Simulation summary

RPBE ΔSCF on r²SCAN+rVV10 geometries run on H/Ru(0001) (1 ML, fcc hollow), C atom (in C9H24NO3Si, which has no bond to the surface; bonded to 2 H, C and Si) of reacted (3-aminopropyl)triethoxysilane (turned into C9H24NO3Si (with H from the slab, with no bond to the surface)), coverage 0.63 per nm² (remark: its lab check passed, but had no case like this; other products may be lower; the hole is probably overscreened in this small cell) finished: C 1s core-level binding energy (CLBE, Fermi-level reference, aligned to one measured peak) = 285.09 eV
PBEsol ΔSCF on r²SCAN+rVV10 geometries run on Mo(110)-(2×1) with 0.5 ML of O in threefold hollow sites, C atom (in C2H6Al; bonded to 3 H and Al; one of 2 alike) of reacted AlMe3 (split into C2H6Al (on O) and CH3 (on Mo)), coverage 0.89 per nm² (remark: its lab check passed, but had no case like this; other products may be lower) finished: C 1s core-level binding energy (CLBE, Fermi-level reference, aligned to one measured peak) = 283.31 eV